Calculated properties

When orthorhombic GdCoPb₂Si (#42) is calculated with PBEsol+U, the calculated band gap is 0.00 eV. When a neutral phosphorus-on-aluminum antisite defect in monoclinic Ga₂Al₂P₃Sb (#5) (calculated in a cell of 32 atoms) is calculated with vdW-DF2, the net spin moment of the cell is 0.001 μB and the largest spin moment on one atom is 0.000 μB. When an indium-on-gold substitution in tetragonal Hf₄IrAu (#123) (11.1% In substitution) is calculated with rMS-RPBEl, the density of states within about 0.4 eV of the Fermi level is 0.570 states/eV per atom. We ran vdW-DF2 on Ge substituting for Ga in LaPdGaAl (R3m) (1 in 8) and found that its density of states within about 0.4 eV of the Fermi level is 0.672 states/eV per atom. When tetragonal Sr₂PtCu₃As₄ (#115) is calculated with HSE12s, the density of states within about 0.4 eV of the Fermi level is 0.329 states/eV per atom. We ran HSE06 on a (010) thin film of Au₂Ag₆Sb (thickness ≈ 13 Å, indices referred to the ordered cell, Hg substituted for the outermost Ag) and found that its work function is 4.31 eV. We ran PBEsol on Pt substituting for Pd (8-fold site) in Pd4CuIn3 (P4/mmm) (1 in 16) and found that its substitution energy is 0.24 eV. When Br substituting for O in rutile TiO2 (P42/mnm) (6.25% Br) is calculated with HSE06, the calculated widest gap near the Fermi level is 3.220 eV, the calculated gap between filled and empty levels is 0.000 eV, the net spin moment of the cell is 1 μB and the largest spin moment on one atom is 0.179 μB. Experimentally, undoped TiO2 (rutile, P42/mnm) has a band gap of 3.06 eV (298 K, stated as direct). When W substituting for Zn (site 4 of 4) in 8H-ZnS (P63mc) (1 in 24) is calculated with r²SCANh, the calculated widest gap near the Fermi level is 1.929 eV and the calculated gap between filled and empty levels is 0.947 eV. When undoped ZnS (8H, P63mc) is measured, the band gap is 3.83 eV. We ran LDA on a trigonal Mo₂Zn(101̄0) slab (#164) (t_film = 7.7 Å) and found that its work function is 4.26 eV. We ran TM on a neutral zirconium vacancy in hexagonal ZrNbRh₆ (#194) (calculated in a cell of 48 atoms) and found that its density of states within about 0.4 eV of the Fermi level is 0.906 states/eV per atom. We ran PBEsol on a (110) film of Pd8Cu (about 12 Å thick ({100} on the underlying cubic axes)) and found that its work function is 5.22 eV. We ran rev-vdW-DF2 on a lead-on-indium substitution in hexagonal Hf₃Zr₃In (#176) (1 out of 4) and found that its density of states within about 0.4 eV of the Fermi level is 1.046 states/eV per atom. We ran optB86b-vdW on an indium-on-aluminum substitution in orthorhombic Ga₂AlN₂As (#44) (1 out of 5) and found that its density of states within about 0.4 eV of the Fermi level is 0.099 states/eV per atom. When a neutral phosphorus-on-rhodium antisite defect (site 2 of 2) in trigonal LaRh₂P₂ (#154) (30-atom supercell, referenced to the pure elements) is calculated with r²SCAN+SOC (remark: doubtful: it includes the strain energy of another functional's geometry), the defect formation energy is 2.56 eV. We ran SCAN+rVV10 on tetragonal Cd₅S₂Se₃ (#119) (remark: doubtful: it includes the strain energy of another functional's geometry) and found that its energy of formation is -0.71 eV per atom. When a cubic Cs₂NaTiCl₆(110) slab (#225) (t_film = 7.3 Å) is calculated with LDA, the density of states within about 0.2 eV of the Fermi level is 0.733 states/eV per atom, the spin polarisation near the Fermi level is 100 % and the largest spin moment on one atom is 0.897 μB. When a neutral indium vacancy (site 1 of 3) in trigonal Sc₂In₃Ga₃N₈ (#156) (calculated in a cell of 48 atoms) is calculated with HSE06, the calculated widest gap near the Fermi level is 0.439 eV, the calculated gap between filled and empty levels is 0.439 eV, the net spin moment of the cell is 3 μB and the largest spin moment on one atom is 0.673 μB. We ran HISS on a neutral Na vacancy (site 1 of 3) in Na2MnSiSe4 (P-4) (32-atom cell) and found that its calculated widest gap near the Fermi level is 3.131 eV, its calculated gap between filled and empty levels is 0.000 eV, its net spin moment of the cell is 1 μB and its largest spin moment on one atom is 4.586 μB. We ran HSE06 on monoclinic CsTaAs₂O₈ (#12) and found that its calculated band gap is 5.06 eV. We ran LDA on Sc4SbP2S (Cmmm) (remark: doubtful: it includes the strain energy of another functional's geometry) and found that its energy of mixing from Sc4Sb3S and Sc4P3S in the Cmmm structure is 49.47 meV/atom. When an aluminum-on-iridium substitution in L10 VIr (#123) (1 out of 16) is calculated with HSE12s (remark: doubtful: the cells may differ in a second way, such as a distortion that only some of them made, so their differences needn't come from the stated change), the density of states within about 0.4 eV of the Fermi level is 0.522 states/eV per atom. When a monoclinic BaSrPtO₃(100) slab (#12) (t_film = 12.9 Å) is calculated with r2SCAN, the surface energy is 0.63 J/m². When a neutral scandium-on-copper antisite defect (site 3 of 3) in monoclinic CaSc₂Cu₉ (#12) (calculated in a cell of 36 atoms) is calculated with r2SCAN (remark: doubtful: the k-mesh, or the interpolation on it, may be too coarse), the density of states within about 0.4 eV of the Fermi level is 0.580 states/eV per atom.